Relaxed structures from a DFT study of the etch step (*O)SiF3 + HF(g) + H2O(g) → *OH + H2O(g) + SiF4(g) (HF breaking the last Si-O back bond, with H2O as the proton's relay) on α-cristobalite SiO2(101) with 4.9 single silanols per nm²

They can include metastable forms, forms that only their symmetry keeps from distorting, and reference structures, such as a clean host or a free molecule. Many lattices were held, and may come from another functional. Learned potentials proposed many of the starting structures, and made any amorphous part.

A slab (3 F, 15 H, 64 O and 33 Si atoms), relaxed in r2SCAN+rVV10 with the first 40 atoms held:
115
Lattice="12.8567 0 0 -2.0524 12.6918 0 0 0 27.5" pbc="T T F"
H 7.08 2.814 6
H 3.353 5.987 6
H -0.375 9.16 6
H 8.755 12.333 6
H 1.73 0.184 6.474
H 10.859 3.357 6.474
H 7.132 6.53 6.474
H 3.405 9.703 6.474
O 5.86 1.102 7.332
O 2.133 4.275 7.332
O 11.262 7.448 7.332
O 7.535 10.621 7.332
Si 6.589 2.542 7.355
Si 2.862 5.715 7.355
Si -0.866 8.888 7.355
Si 8.264 12.061 7.355
Si 2.254 0.295 7.843
O 9.267 0.518 7.773
Si 11.383 3.467 7.843
O 5.539 3.691 7.773
Si 7.656 6.64 7.843
O 1.812 6.864 7.773
Si 3.929 9.813 7.843
O 10.941 10.037 7.773
O 0 2.816 7.898
O 9.129 5.989 7.898
O 5.402 9.162 7.898
O 1.675 12.335 7.898
Si 5.232 0.017 8.345
O 2.383 1.84 8.29
Si 1.505 3.19 8.345
O 11.512 5.013 8.29
Si 10.634 6.363 8.345
O 7.785 8.186 8.29
Si 6.907 9.536 8.345
O 4.058 11.358 8.29
O 7.806 2.577 8.414
O 4.078 5.75 8.414
O 0.351 8.923 8.414
O 9.481 12.096 8.414
Si 9.109 1.722 8.85
O 10.409 2.678 8.865
Si 5.379 4.892 8.852
O 6.68 5.849 8.865
Si 1.65 8.064 8.853
O 2.953 9.022 8.868
Si 10.777 11.237 8.85
O -0.772 12.188 8.868
O 5.242 0.639 9.835
O 1.542 3.833 9.823
O 10.677 7.016 9.817
O 6.902 10.173 9.832
O 5.198 4.299 10.345
O 1.451 7.48 10.347
O 10.539 10.66 10.339
O 8.941 1.15 10.352
O 0.15 2.122 11.235
O 9.213 5.342 11.199
Si 4.601 0.416 11.297
Si 0.889 3.564 11.268
Si 10.003 6.755 11.252
O 5.473 8.53 11.295
Si 6.276 9.933 11.299
O 1.764 11.692 11.316
O 3.594 1.628 11.64
O -0.162 4.745 11.604
O 8.982 7.955 11.594
O 5.278 11.151 11.678
Si 9.456 1.384 11.872
Si 5.696 4.524 11.871
Si 1.941 7.66 11.881
Si 11.068 10.828 11.859
O -0.319 10.174 11.993
O 10.917 0.754 12.12
O 7.169 3.907 12.11
O 3.414 7.045 12.092
O 9.574 2.95 12.243
O 5.817 6.093 12.223
Si 8.71 4.31 12.349
O 2.049 9.222 12.285
O -1.634 12.385 12.263
O 5.79 0.456 12.397
Si 12.473 1.09 12.374
O 2.046 3.615 12.397
O 11.16 6.754 12.383
Si 4.949 7.447 12.391
O 7.463 9.951 12.395
Si 1.198 10.591 12.359
Si -0.385 5.878 12.743
O 8.399 0.628 12.834
Si 3.373 2.769 12.775
O 4.655 3.751 12.84
O 0.895 6.864 12.829
Si 8.765 9.064 12.758
O 10.048 10.048 12.844
Si 5.081 12.329 12.759
O -0.152 1.772 13.836
O 8.926 5.015 13.805
O 1.35 11.278 13.826
O 5.09 8.049 13.887
H 0.752 1.723 14.183
O 3.018 2.105 14.215
H 9.828 4.966 14.156
O -0.749 5.168 14.164
H 5.984 8.184 14.226
O 8.429 8.331 14.169
O 4.874 11.69 14.24
H -0.361 4.303 14.342
H 8.708 7.412 14.269
H 3.638 1.478 14.606
H 1.344 10.698 14.593
F 5.148 0.395 15.564
Si 4.056 11.833 15.592
F 3.172 10.567 15.883
F 5.021 12.014 16.809

A slab (4 F, 18 H, 65 O and 33 Si atoms), relaxed in r2SCAN+rVV10 with the first 40 atoms held:
120
Lattice="12.8567 0 0 -2.0524 12.6918 0 0 0 27.5" pbc="T T F"
H 7.08 2.814 6
H 3.353 5.987 6
H -0.375 9.16 6
H 8.755 12.333 6
H 1.73 0.184 6.474
H 10.859 3.357 6.474
H 7.132 6.53 6.474
H 3.405 9.703 6.474
O 5.86 1.102 7.332
O 2.133 4.275 7.332
O 11.262 7.448 7.332
O 7.535 10.621 7.332
Si 6.589 2.542 7.355
Si 2.862 5.715 7.355
Si -0.866 8.888 7.355
Si 8.264 12.061 7.355
Si 2.254 0.295 7.843
O 9.267 0.518 7.773
Si 11.383 3.467 7.843
O 5.539 3.691 7.773
Si 7.656 6.64 7.843
O 1.812 6.864 7.773
Si 3.929 9.813 7.843
O 10.941 10.037 7.773
O 0 2.816 7.898
O 9.129 5.989 7.898
O 5.402 9.162 7.898
O 1.675 12.335 7.898
Si 5.232 0.017 8.345
O 2.383 1.84 8.29
Si 1.505 3.19 8.345
O 11.512 5.013 8.29
Si 10.634 6.363 8.345
O 7.785 8.186 8.29
Si 6.907 9.536 8.345
O 4.058 11.358 8.29
O 7.806 2.577 8.414
O 4.078 5.75 8.414
O 0.351 8.923 8.414
O 9.481 12.096 8.414
Si 5.375 4.888 8.845
Si 9.11 1.722 8.851
O 10.409 2.679 8.864
O 6.677 5.848 8.867
Si 1.655 8.064 8.854
O 2.954 9.026 8.867
Si 10.777 11.236 8.852
O -0.773 12.187 8.869
O 5.221 0.673 9.812
O 1.551 3.835 9.822
O 10.693 6.992 9.827
O 6.856 10.196 9.832
O 5.161 4.264 10.317
O 10.544 10.647 10.339
O 8.954 1.153 10.355
O 1.515 7.472 10.354
O 0.216 2.096 11.242
O 9.257 5.295 11.218
Si 4.613 0.416 11.281
Si 0.934 3.549 11.281
Si 10.045 6.706 11.272
O 5.529 8.499 11.304
Si 6.286 9.937 11.321
O 1.812 11.669 11.283
O -0.125 4.719 11.635
O 9.013 7.903 11.605
O 3.584 1.592 11.674
Si 5.722 4.438 11.823
O 5.252 11.063 11.848
Si 9.5 1.345 11.872
Si 1.985 7.662 11.893
Si 11.104 10.796 11.852
O 7.198 3.813 11.965
O -0.28 10.145 11.962
O 10.974 0.732 12.073
O 5.875 6.016 12.154
O 3.468 7.063 12.176
O 5.849 0.483 12.306
O 9.603 2.903 12.291
Si 8.708 4.244 12.329
Si 5.035 7.367 12.344
O 2.094 9.225 12.288
Si 1.229 10.591 12.339
O -1.597 12.346 12.27
Si 12.524 1.062 12.37
O 2.097 3.611 12.401
O 11.201 6.718 12.403
O 7.519 9.942 12.363
Si 8.798 9.036 12.738
O 8.489 0.53 12.822
Si 3.404 2.742 12.811
O 4.703 3.71 12.834
Si -0.334 5.856 12.773
O 0.938 6.863 12.827
O 10.101 9.989 12.845
Si 5.082 12.364 12.819
O -0.119 1.728 13.839
O 8.801 4.976 13.784
O 1.369 11.324 13.779
O 5.356 7.902 13.881
H 6.304 7.972 14.105
O 8.37 8.304 14.138
H 0.776 1.672 14.206
O -0.626 5.18 14.217
O 3.049 2.125 14.258
H 8.772 7.444 14.317
O 4.75 11.829 14.342
H -0.226 4.323 14.4
H 9.476 4.647 14.386
H 4.231 10.563 14.527
H 4.456 8.877 14.611
H 1.205 10.844 14.593
F 6.667 1.488 14.716
H 3.708 1.616 14.76
O 3.832 9.63 14.901
Si 6.368 0.171 15.667
F 4.806 0.601 15.81
H 3.882 9.834 15.859
F 3.983 11.464 16.554
F 7.453 0.614 16.747

A slab (4 F, 18 H, 65 O and 33 Si atoms), relaxed in r2SCAN+rVV10 with the first 40 atoms held:
120
Lattice="12.8567 0 0 -2.0524 12.6918 0 0 0 27.5" pbc="T T F"
H 7.08 2.814 6
H 3.353 5.987 6
H -0.375 9.16 6
H 8.755 12.333 6
H 1.73 0.184 6.474
H 10.859 3.357 6.474
H 7.132 6.53 6.474
H 3.405 9.703 6.474
O 5.86 1.102 7.332
O 2.133 4.275 7.332
O 11.262 7.448 7.332
O 7.535 10.621 7.332
Si 6.589 2.542 7.355
Si 2.862 5.715 7.355
Si -0.866 8.888 7.355
Si 8.264 12.061 7.355
Si 2.254 0.295 7.843
O 9.267 0.518 7.773
Si 11.383 3.467 7.843
O 5.539 3.691 7.773
Si 7.656 6.64 7.843
O 1.812 6.864 7.773
Si 3.929 9.813 7.843
O 10.941 10.037 7.773
O 0 2.816 7.898
O 9.129 5.989 7.898
O 5.402 9.162 7.898
O 1.675 12.335 7.898
Si 5.232 0.017 8.345
O 2.383 1.84 8.29
Si 1.505 3.19 8.345
O 11.512 5.013 8.29
Si 10.634 6.363 8.345
O 7.785 8.186 8.29
Si 6.907 9.536 8.345
O 4.058 11.358 8.29
O 7.806 2.577 8.414
O 4.078 5.75 8.414
O 0.351 8.923 8.414
O 9.481 12.096 8.414
Si 9.11 1.724 8.846
Si 5.377 4.888 8.849
O 10.41 2.68 8.865
O 6.677 5.85 8.866
Si 1.652 8.063 8.851
O 2.953 9.024 8.868
Si 10.779 11.236 8.853
O -0.773 12.189 8.868
O 5.224 0.66 9.82
O 1.554 3.842 9.818
O 10.69 7.002 9.822
O 6.849 10.193 9.836
O 8.955 1.147 10.347
O 5.187 4.27 10.328
O 1.491 7.452 10.34
O 10.555 10.651 10.342
O 0.239 2.091 11.236
O 9.27 5.292 11.205
Si 4.61 0.405 11.288
Si 0.941 3.55 11.277
Si 10.044 6.711 11.266
O 5.53 8.489 11.306
Si 6.293 9.919 11.329
O 1.805 11.666 11.304
O -0.129 4.708 11.635
O 9.01 7.9 11.613
O 3.596 1.592 11.683
Si 5.74 4.448 11.839
Si 9.525 1.347 11.851
Si 1.987 7.634 11.87
Si -1.734 10.794 11.854
O 5.258 11.044 11.88
O 10.995 0.726 12.047
O 7.217 3.828 12.009
O -0.262 10.146 11.959
O 3.465 7.015 12.115
O 5.885 6.024 12.18
O 5.852 0.466 12.318
O 9.626 2.903 12.266
Si 8.738 4.249 12.334
Si 5.017 7.362 12.348
O 2.123 9.197 12.25
O -1.576 12.345 12.275
Si 12.541 1.058 12.362
O 2.109 3.622 12.391
O 11.206 6.724 12.391
O 7.527 9.938 12.368
Si 1.251 10.558 12.355
Si 8.811 9.036 12.748
O 8.517 0.527 12.806
Si 3.41 2.752 12.81
O 4.716 3.708 12.839
Si -0.337 5.854 12.764
O 0.945 6.846 12.823
O 10.113 9.991 12.838
Si 5.11 12.377 12.794
O -0.124 1.735 13.829
O 8.876 4.966 13.791
O 1.384 11.171 13.847
O 5.249 7.918 13.881
H 0.761 1.664 14.218
O -0.666 5.178 14.204
H 6.179 7.984 14.159
O 8.403 8.322 14.158
O 3.041 2.142 14.258
H 9.697 4.795 14.269
H 8.794 7.458 14.339
H -0.252 4.331 14.403
O 4.815 11.91 14.385
H 1.897 10.637 14.468
F 6.781 1.552 14.635
H 4.242 8.981 14.648
H 4.4 10.936 14.577
H 3.704 1.661 14.778
O 3.735 9.772 14.968
Si 6.469 0.368 15.725
F 4.913 0.789 15.844
H 3.847 9.855 15.927
F 4.17 11.695 16.625
F 7.528 0.937 16.767

A slab (4 F, 18 H, 65 O and 33 Si atoms), relaxed in r2SCAN+rVV10 with the first 40 atoms held:
120
Lattice="12.8567 0 0 -2.0524 12.6918 0 0 0 27.5" pbc="T T F"
H 7.08 2.814 6
H 3.353 5.987 6
H -0.375 9.16 6
H 8.755 12.333 6
H 1.73 0.184 6.474
H 10.859 3.357 6.474
H 7.132 6.53 6.474
H 3.405 9.703 6.474
O 5.86 1.102 7.332
O 2.133 4.275 7.332
O 11.262 7.448 7.332
O 7.535 10.621 7.332
Si 6.589 2.542 7.355
Si 2.862 5.715 7.355
Si -0.866 8.888 7.355
Si 8.264 12.061 7.355
Si 2.254 0.295 7.843
O 9.267 0.518 7.773
Si 11.383 3.467 7.843
O 5.539 3.691 7.773
Si 7.656 6.64 7.843
O 1.812 6.864 7.773
Si 3.929 9.813 7.843
O 10.941 10.037 7.773
O 0 2.816 7.898
O 9.129 5.989 7.898
O 5.402 9.162 7.898
O 1.675 12.335 7.898
Si 5.232 0.017 8.345
O 2.383 1.84 8.29
Si 1.505 3.19 8.345
O 11.512 5.013 8.29
Si 10.634 6.363 8.345
O 7.785 8.186 8.29
Si 6.907 9.536 8.345
O 4.058 11.358 8.29
O 7.806 2.577 8.414
O 4.078 5.75 8.414
O 0.351 8.923 8.414
O 9.481 12.096 8.414
Si 9.109 1.722 8.848
O 10.409 2.68 8.863
Si 5.378 4.891 8.851
O 6.678 5.85 8.865
Si 1.65 8.064 8.851
O 2.954 9.019 8.868
Si 10.778 11.237 8.853
O -0.773 12.19 8.866
O 5.247 0.631 9.839
O 1.541 3.841 9.818
O 10.675 7.017 9.817
O 6.892 10.178 9.83
O 8.944 1.144 10.345
O 5.198 4.299 10.345
O 1.455 7.47 10.341
O 10.55 10.663 10.344
O 0.154 2.125 11.227
O 9.204 5.352 11.2
Si 4.616 0.403 11.307
Si 0.89 3.567 11.263
Si 10.002 6.76 11.254
O 5.48 8.537 11.307
Si 6.271 9.956 11.3
O 1.765 11.687 11.322
O 3.607 1.623 11.64
O -0.159 4.748 11.603
O 8.987 7.965 11.594
O 5.265 11.154 11.696
Si 9.456 1.383 11.864
Si 5.702 4.508 11.871
Si 1.938 7.659 11.874
Si 11.084 10.835 11.865
O -0.304 10.188 12.005
O 10.92 0.75 12.103
O 7.175 3.896 12.107
O 3.414 7.036 12.1
O 9.592 2.954 12.216
O 5.825 6.083 12.22
Si 8.717 4.303 12.343
O 2.076 9.219 12.266
O -1.629 12.393 12.269
O 5.793 0.444 12.414
Si 12.471 1.095 12.367
O 2.056 3.622 12.382
O 11.16 6.754 12.384
Si 4.952 7.428 12.36
O 7.467 9.967 12.385
Si 1.215 10.588 12.383
Si -0.384 5.878 12.743
Si 8.767 9.081 12.749
O 8.398 0.651 12.827
Si 3.373 2.764 12.767
O 4.658 3.748 12.844
O 0.896 6.868 12.827
O 10.057 10.052 12.845
Si 5.092 12.33 12.81
O -0.167 1.792 13.825
O 8.929 4.994 13.806
O 5.105 8.019 13.885
O 1.36 11.186 13.88
H 0.729 1.728 14.187
O 2.995 2.111 14.206
H 9.829 4.942 14.161
O -0.737 5.168 14.166
H 6.018 8.171 14.179
O 8.386 8.352 14.156
H -0.368 4.291 14.329
H 8.747 7.471 14.313
O 4.992 11.758 14.317
H 1.926 10.663 14.472
H 4.378 11.025 14.54
H 3.585 1.445 14.579
H 3.901 9.005 14.759
O 3.402 9.742 15.175
F 5.151 0.7 15.592
F 7.666 1.309 15.843
H 3.599 9.702 16.117
Si 6.425 0.65 16.511
F 4.616 11.88 17.021
F 6.079 1.503 17.78

A slab (4 F, 18 H, 65 O and 33 Si atoms), relaxed in r2SCAN+rVV10 with the first 40 atoms held:
120
Lattice="12.8567 0 0 -2.0524 12.6918 0 0 0 27.5" pbc="T T F"
H 7.08 2.814 6
H 3.353 5.987 6
H -0.375 9.16 6
H 8.755 12.333 6
H 1.73 0.184 6.474
H 10.859 3.357 6.474
H 7.132 6.53 6.474
H 3.405 9.703 6.474
O 5.86 1.102 7.332
O 2.133 4.275 7.332
O 11.262 7.448 7.332
O 7.535 10.621 7.332
Si 6.589 2.542 7.355
Si 2.862 5.715 7.355
Si -0.866 8.888 7.355
Si 8.264 12.061 7.355
Si 2.254 0.295 7.843
O 9.267 0.518 7.773
Si 11.383 3.467 7.843
O 5.539 3.691 7.773
Si 7.656 6.64 7.843
O 1.812 6.864 7.773
Si 3.929 9.813 7.843
O 10.941 10.037 7.773
O 0 2.816 7.898
O 9.129 5.989 7.898
O 5.402 9.162 7.898
O 1.675 12.335 7.898
Si 5.232 0.017 8.345
O 2.383 1.84 8.29
Si 1.505 3.19 8.345
O 11.512 5.013 8.29
Si 10.634 6.363 8.345
O 7.785 8.186 8.29
Si 6.907 9.536 8.345
O 4.058 11.358 8.29
O 7.806 2.577 8.414
O 4.078 5.75 8.414
O 0.351 8.923 8.414
O 9.481 12.096 8.414
Si 1.644 8.062 8.849
Si 10.78 11.239 8.847
Si 9.109 1.722 8.851
O 10.41 2.677 8.865
Si 5.378 4.893 8.855
O 6.681 5.849 8.865
O 2.952 9.016 8.869
O -0.771 12.191 8.867
O 5.245 0.629 9.839
O 1.553 3.839 9.818
O 10.68 7.016 9.817
O 6.919 10.148 9.848
O 1.384 7.468 10.326
O 10.563 10.659 10.337
O 8.943 1.156 10.356
O 5.196 4.32 10.356
O 0.18 2.095 11.204
O 9.247 5.307 11.186
Si 4.628 0.38 11.308
Si 0.907 3.541 11.261
Si 10.029 6.723 11.255
O 5.478 8.491 11.277
Si 6.3 9.881 11.317
O 1.82 11.64 11.329
O -0.16 4.7 11.612
O 8.997 7.908 11.622
O 3.604 1.571 11.67
O 5.314 11.101 11.72
Si 1.93 7.601 11.841
Si 9.474 1.372 11.873
Si 5.694 4.514 11.888
O 3.401 6.949 11.928
Si -1.749 10.828 11.851
O -0.286 10.165 11.994
O 10.942 0.747 12.093
O 7.178 3.909 12.094
O 9.576 2.933 12.272
Si 8.719 4.299 12.347
O 5.789 6.071 12.306
Si 4.893 7.418 12.348
O 2.069 9.154 12.275
O -1.601 12.381 12.265
O 5.832 0.428 12.392
Si 12.497 1.082 12.356
O 2.067 3.584 12.385
O 11.19 6.726 12.378
O 7.476 9.864 12.434
Si 1.243 10.538 12.365
O 8.437 0.594 12.838
Si 3.382 2.731 12.786
O 4.673 3.701 12.844
Si -0.37 5.834 12.752
O 0.922 6.806 12.828
Si 8.826 9.035 12.768
O 10.072 10.059 12.825
Si 5.114 12.301 12.775
O -0.139 1.784 13.81
O 8.915 5.034 13.791
O 4.95 8.162 13.774
O 1.419 11.201 13.84
H 0.758 1.729 14.173
O 3.006 2.092 14.229
H 9.808 4.989 14.165
O -0.741 5.13 14.172
H 8.618 7.364 14.24
O 8.679 8.329 14.232
H -0.382 4.25 14.338
O 4.907 11.688 14.27
H 4.881 7.698 14.635
H 1.42 10.616 14.603
H 3.631 1.491 14.652
H 6.14 9.646 14.875
H 7.454 9.133 15.43
F 5.156 0.445 15.504
Si 4.109 11.924 15.627
O 6.594 9.492 15.719
F 3.274 10.649 16.004
H 5.799 8.318 16.201
F 5.21 7.531 16.286
F 5.072 12.248 16.811

A slab (4 F, 18 H, 65 O and 33 Si atoms), relaxed in r2SCAN+rVV10 with the first 40 atoms held:
120
Lattice="12.8567 0 0 -2.0524 12.6918 0 0 0 27.5" pbc="T T F"
H 7.08 2.814 6
H 3.353 5.987 6
H -0.375 9.16 6
H 8.755 12.333 6
H 1.73 0.184 6.474
H 10.859 3.357 6.474
H 7.132 6.53 6.474
H 3.405 9.703 6.474
O 5.86 1.102 7.332
O 2.133 4.275 7.332
O 11.262 7.448 7.332
O 7.535 10.621 7.332
Si 6.589 2.542 7.355
Si 2.862 5.715 7.355
Si -0.866 8.888 7.355
Si 8.264 12.061 7.355
Si 2.254 0.295 7.843
O 9.267 0.518 7.773
Si 11.383 3.467 7.843
O 5.539 3.691 7.773
Si 7.656 6.64 7.843
O 1.812 6.864 7.773
Si 3.929 9.813 7.843
O 10.941 10.037 7.773
O 0 2.816 7.898
O 9.129 5.989 7.898
O 5.402 9.162 7.898
O 1.675 12.335 7.898
Si 5.232 0.017 8.345
O 2.383 1.84 8.29
Si 1.505 3.19 8.345
O 11.512 5.013 8.29
Si 10.634 6.363 8.345
O 7.785 8.186 8.29
Si 6.907 9.536 8.345
O 4.058 11.358 8.29
O 7.806 2.577 8.414
O 4.078 5.75 8.414
O 0.351 8.923 8.414
O 9.481 12.096 8.414
Si 1.644 8.062 8.849
Si 10.779 11.238 8.846
Si 9.109 1.723 8.851
O 10.41 2.677 8.864
Si 5.378 4.893 8.858
O 6.681 5.849 8.864
O 2.953 9.015 8.869
O -0.772 12.19 8.868
O 5.251 0.645 9.831
O 1.551 3.837 9.821
O 10.691 7.023 9.812
O 6.905 10.125 9.856
O 1.379 7.474 10.327
O 10.557 10.654 10.334
O 8.951 1.159 10.359
O 5.204 4.323 10.36
O 0.172 2.117 11.224
O 9.245 5.328 11.183
Si 10.034 6.738 11.248
Si 4.633 0.397 11.299
Si 0.913 3.556 11.27
Si 6.315 9.908 11.346
O 1.836 11.653 11.311
O 5.505 8.519 11.426
O -0.145 4.724 11.623
O 9.005 7.932 11.598
O 3.601 1.583 11.658
O 5.34 11.147 11.709
Si 1.948 7.613 11.835
Si -1.726 10.833 11.835
Si 9.482 1.389 11.875
Si 5.702 4.525 11.893
O 3.411 6.949 11.892
O -0.263 10.172 11.955
O 10.945 0.753 12.107
O 7.186 3.917 12.098
O -1.589 12.388 12.24
O 9.594 2.954 12.258
Si 8.726 4.313 12.342
O 5.801 6.079 12.311
O 2.096 9.168 12.259
Si 1.262 10.547 12.345
O 5.836 0.461 12.381
Si 12.503 1.084 12.362
O 2.073 3.59 12.395
O 11.191 6.746 12.375
Si 4.872 7.405 12.43
O 7.525 9.925 12.429
Si 8.852 9.06 12.741
Si 3.391 2.736 12.783
O 4.682 3.704 12.844
Si -0.361 5.866 12.752
O 0.929 6.836 12.83
O 10.114 10.061 12.833
Si 5.117 12.336 12.773
O 8.439 0.633 12.851
O -0.125 1.744 13.834
O 8.933 5.05 13.787
O 1.403 11.212 13.821
O 4.69 7.907 13.933
H 9.832 5.007 14.146
H 0.783 1.708 14.172
O 3.026 2.083 14.225
O -0.746 5.18 14.178
H 8.636 7.363 14.205
O 8.71 8.328 14.2
O 4.902 11.707 14.25
H -0.326 4.341 14.398
H 5.216 8.493 14.502
H 3.655 1.477 14.637
H 1.537 10.628 14.574
F 5.229 0.428 15.573
H 8.435 9.273 15.638
Si 4.121 11.845 15.625
F 5.669 9.511 15.809
F 3.171 10.634 15.937
H 6.619 9.672 16.063
H 8.345 10.711 16.241
O 8.022 9.811 16.349
F 5.094 12.077 16.829

A slab (4 F, 18 H, 65 O and 33 Si atoms), relaxed in r2SCAN+rVV10 with the first 40 atoms held:
120
Lattice="12.8567 0 0 -2.0524 12.6918 0 0 0 27.5" pbc="T T F"
H 7.08 2.814 6
H 3.353 5.987 6
H -0.375 9.16 6
H 8.755 12.333 6
H 1.73 0.184 6.474
H 10.859 3.357 6.474
H 7.132 6.53 6.474
H 3.405 9.703 6.474
O 5.86 1.102 7.332
O 2.133 4.275 7.332
O 11.262 7.448 7.332
O 7.535 10.621 7.332
Si 6.589 2.542 7.355
Si 2.862 5.715 7.355
Si -0.866 8.888 7.355
Si 8.264 12.061 7.355
Si 2.254 0.295 7.843
O 9.267 0.518 7.773
Si 11.383 3.467 7.843
O 5.539 3.691 7.773
Si 7.656 6.64 7.843
O 1.812 6.864 7.773
Si 3.929 9.813 7.843
O 10.941 10.037 7.773
O 0 2.816 7.898
O 9.129 5.989 7.898
O 5.402 9.162 7.898
O 1.675 12.335 7.898
Si 5.232 0.017 8.345
O 2.383 1.84 8.29
Si 1.505 3.19 8.345
O 11.512 5.013 8.29
Si 10.634 6.363 8.345
O 7.785 8.186 8.29
Si 6.907 9.536 8.345
O 4.058 11.358 8.29
O 7.806 2.577 8.414
O 4.078 5.75 8.414
O 0.351 8.923 8.414
O 9.481 12.096 8.414
Si 9.108 1.722 8.847
Si 5.381 4.893 8.85
Si 10.774 11.238 8.846
O 10.41 2.676 8.865
O 6.68 5.852 8.864
Si 1.649 8.064 8.854
O 2.952 9.022 8.867
O -0.772 12.185 8.87
O 5.233 0.624 9.849
O 1.535 3.808 9.832
O 10.686 7.024 9.813
O 6.928 10.167 9.833
O 8.929 1.145 10.344
O 5.216 4.299 10.34
O 1.451 7.481 10.347
O 10.509 10.662 10.33
O 9.276 5.308 11.187
Si 4.616 0.393 11.323
O 0.191 2.101 11.312
Si 0.925 3.545 11.3
Si 10.032 6.737 11.253
O 5.492 8.516 11.279
Si 6.298 9.915 11.294
O 1.788 11.662 11.343
O -0.132 4.722 11.637
O 8.985 7.913 11.604
O 3.622 1.6 11.714
O 5.301 11.136 11.658
Si 11.061 10.791 11.84
Si 9.487 1.355 11.85
Si 5.745 4.525 11.856
Si 1.965 7.649 11.876
O -0.326 10.124 11.915
O 10.944 0.697 12.038
O 7.219 3.9 12.075
O 3.439 7.026 12.056
O 9.62 2.915 12.241
O 5.862 6.093 12.213
Si 8.762 4.281 12.336
O 2.076 9.214 12.281
Si 1.172 10.544 12.34
O -1.611 12.332 12.3
O 5.81 0.405 12.425
Si 12.483 1.038 12.403
O 2.108 3.626 12.395
O 11.194 6.749 12.377
Si 4.969 7.431 12.374
O 7.472 9.92 12.409
O 8.435 0.605 12.827
Si 3.426 2.788 12.815
O 4.721 3.756 12.833
Si -0.355 5.873 12.756
O 0.929 6.854 12.834
Si 8.773 9.023 12.767
O 10.059 10.007 12.838
Si 5.119 12.303 12.752
O 8.969 4.984 13.794
O -0.21 1.673 13.884
O 5.067 8.038 13.87
O 1.186 11.123 13.869
H 9.869 4.936 14.152
O -0.73 5.189 14.186
O 8.452 8.301 14.183
H 0.341 11.444 14.223
O 4.939 11.645 14.232
O 3.124 2.222 14.291
H 8.73 7.382 14.288
H 5.938 8.179 14.262
H -0.278 4.37 14.419
H 0.425 1.25 14.481
H 3.774 1.688 14.771
H 2.116 12.111 15.05
F -0.479 12.624 15.495
O 4.091 0.119 15.735
Si 5.577 11.388 15.661
H 2.482 0.116 15.763
F 6.226 9.969 15.779
F 6.655 12.458 16.035
H 2.608 12.541 16.465
F 4.427 11.476 16.741

A slab (4 F, 18 H, 65 O and 33 Si atoms), relaxed in r2SCAN+rVV10 with the first 40 atoms held:
120
Lattice="12.8567 0 0 -2.0524 12.6918 0 0 0 27.5" pbc="T T F"
H 7.08 2.814 6
H 3.353 5.987 6
H -0.375 9.16 6
H 8.755 12.333 6
H 1.73 0.184 6.474
H 10.859 3.357 6.474
H 7.132 6.53 6.474
H 3.405 9.703 6.474
O 5.86 1.102 7.332
O 2.133 4.275 7.332
O 11.262 7.448 7.332
O 7.535 10.621 7.332
Si 6.589 2.542 7.355
Si 2.862 5.715 7.355
Si -0.866 8.888 7.355
Si 8.264 12.061 7.355
Si 2.254 0.295 7.843
O 9.267 0.518 7.773
Si 11.383 3.467 7.843
O 5.539 3.691 7.773
Si 7.656 6.64 7.843
O 1.812 6.864 7.773
Si 3.929 9.813 7.843
O 10.941 10.037 7.773
O 0 2.816 7.898
O 9.129 5.989 7.898
O 5.402 9.162 7.898
O 1.675 12.335 7.898
Si 5.232 0.017 8.345
O 2.383 1.84 8.29
Si 1.505 3.19 8.345
O 11.512 5.013 8.29
Si 10.634 6.363 8.345
O 7.785 8.186 8.29
Si 6.907 9.536 8.345
O 4.058 11.358 8.29
O 7.806 2.577 8.414
O 4.078 5.75 8.414
O 0.351 8.923 8.414
O 9.481 12.096 8.414
Si 5.382 4.893 8.849
Si 1.648 8.063 8.843
Si 9.107 1.72 8.852
O 10.41 2.676 8.864
O 6.679 5.856 8.863
O 2.95 9.021 8.871
Si 10.778 11.238 8.853
O -0.77 12.187 8.869
O 5.23 0.624 9.831
O 1.563 3.807 9.84
O 10.689 7.024 9.812
O 6.876 10.195 9.829
O 8.924 1.15 10.35
O 5.218 4.319 10.347
O 1.439 7.436 10.319
O 10.556 10.669 10.349
O 9.269 5.315 11.186
Si 4.638 0.447 11.314
O 0.196 2.083 11.253
Si 0.939 3.521 11.3
Si 10.039 6.735 11.254
O 5.482 8.556 11.296
Si 6.283 9.97 11.316
O 1.788 11.728 11.445
O 3.634 1.669 11.617
O -0.113 4.703 11.641
O 9.004 7.917 11.611
Si 1.955 7.613 11.836
O 5.29 11.15 11.789
Si 9.475 1.364 11.861
Si 5.745 4.538 11.864
Si 11.091 10.809 11.871
O 10.94 0.711 12.031
O 3.437 7.001 12.035
O -0.286 10.167 11.988
O 7.214 3.916 12.084
O 9.623 2.93 12.232
O 5.875 6.116 12.217
O 2.099 9.183 12.203
Si 8.761 4.289 12.341
Si 4.959 7.432 12.329
O -1.613 12.356 12.321
O 5.856 0.519 12.352
Si 12.474 1.057 12.372
O 11.211 6.737 12.369
O 7.499 9.939 12.377
Si 1.232 10.534 12.372
O 2.075 3.553 12.457
Si 3.453 2.768 12.804
O 4.69 3.809 12.836
Si -0.348 5.854 12.756
O 0.939 6.841 12.825
Si 8.783 9.04 12.759
O 10.084 10.002 12.845
Si 5.094 12.374 12.85
O 8.454 0.625 12.858
O -0.241 1.75 13.839
O 8.97 5.002 13.791
O 5.024 8.044 13.859
O 1.423 10.835 13.968
O 3.286 2.044 14.241
H 9.854 4.915 14.177
O -0.715 5.185 14.191
H 5.909 8.225 14.213
O 8.403 8.325 14.168
H 0.563 1.566 14.338
H 8.728 7.428 14.315
O 4.81 11.816 14.332
H -0.3 4.343 14.412
H 1.469 11.702 14.395
H 3.801 8.832 14.646
H 4.117 1.821 14.701
H 2.476 9.819 14.711
F 5.921 1.291 15.034
O 3.135 9.279 15.245
Si 4.174 12.487 15.708
H 3.669 9.968 15.843
F 2.564 12.275 15.893
F 4.353 10.935 16.495
F 7.164 0.414 16.83
